DFT results

RuAgGaAl [F-43m]; DFT-r2SCAN; volume 14.5 Å³/atom
NbTaO2I6 [Cm]; HSE06+D3(BJ) (remark: doubtful); hole mass (harmonic mean over directions) 0.770 m_e
AgNiLa2 [P4/mmm]; rSCAN; volume 24.7 Å³/atom
HgP2 [C2/m]; DFT-PBEsol (remark: doubtful); volume 20.3 Å³/atom
Au2HPS4 [P1], +3% (001) biaxial strain; DFT-r2SCAN; longest distance from H to its first shell of neighbours 1.352 Å; strain normal to the (001) plane -1.483 %
Hg4SSe2Te [R3m]; DFT-HSE06; calculated band gap 0.00 eV
Ba2H2BrCl3 [Pm]; PET-OMat-S (machine-learned potential); transverse speed of sound in a polycrystal 1.610 km/s; elastic Debye temperature 179.8 K
M'-type yttrium tantalate, +2% equibiaxial strain in (100), other strain components zero; DFT-r2SCAN (remark: without LO-TO splitting); top optical phonon 800 cm-1; vs experiment: unstrained YTaO4 (M' (modified monoclinic), P2/c): highest zone-centre phonon 818 cm⁻¹ (powder, Raman-active modes only, Raman spectroscopy)
NbMo2VSi4 [Pmm2]; DFT-r2SCAN; volume 14.7 Å³/atom
SnPt2Au [P4/mmm]; DFT-r2SCAN; density of states within about 0.2 eV of the Fermi level 0.440 states/eV per atom; mean Fermi velocity 5.925 10⁵ m/s
TaAl2 [P6222], at 10 GPa; SevenNet-0 (machine-learned potential) (remark: without LO-TO splitting); top optical phonon 339 cm-1
Au5Mg [P-62m]; PET-OMat-S (machine-learned potential); energy of formation -0.28 eV/atom